First-principles data

Q: What does one-shot HSE06 on r2SCAN+rVV10 orbitals and geometries give for a Pca2_1 Hf0.5Zr0.5O2 (111) slab in vacuum (5 cation layers) (spontaneous polarization along c, Hf/Zr/Hf/Zr plane sequence, top and bottom surfaces each with 6 H2O added per 45 Å²) (remark: not checked against measurements; includes the effect of the field from its faces' net charge)?
A: The excess energy per surface area (mean of both faces, relative to the crystal and free H2O at 0 K) is -0.433 J/m² and the energy relative to the bulk monoclinic (P21/c) phase and free H2O at 0 K is -56.5 meV per cation.

Task: estimate the HSE06 on r2SCAN+rVV10 geometries result for a free-standing (101) film of 6 cation layers cut from polar orthorhombic (Pca21) HfO2 (polar axis c, bare) (remark: not checked against measurements; includes the effect of the field from its faces' net charge; it may have no barrier to the lower form; only metastable).
Answer: excess energy per surface area (mean of both faces, relative to the crystal) 1.926 J/m² and energy relative to the bulk monoclinic (P21/c) phase 801.5 meV per cation

Task: estimate the LDA on r2SCAN+rVV10 geometries result for a Pca2_1 ZrO2 (001) slab in vacuum (6 cation layers) (polar axis: c, cell: 1x2 (53 Å²), adsorbates: OH⁻ (positive face) and H⁺ (negative face), pairs per cell: 3) (remark: not checked against measurements; includes the effect of the field from its faces' net charge).
Answer: excess energy per surface area (mean of both faces, relative to the crystal and free H2O at 0 K) 0.787 J/m² and energy relative to the bulk monoclinic (P21/c) phase and free H2O at 0 K 258.7 meV per cation